## Mg3Cd5S6Se2 [Cm], neutral magnesium vacancy (next to 3 S and 1 Se), 32-atom cell, from the pure elements
HSE06 hybrid DFT results
remark: doubtful: it includes the strain energy of another functional's geometry
formation energy E_f: 6.73 eV